Calculated properties

DFT-r2SCAN predicts that the Ni_Nb defect in ferroelectric LiNbO3 (R3c) (remark: this charge state isn't settled) has a Ni local moment for q = +2 (PAW sphere) of -0.05 Bohr magnetons, a Ni local moment for q = -2 (PAW sphere) of 0.90 Bohr magnetons and a Ni local moment for q = -3 (PAW sphere) of 1.64 Bohr magnetons.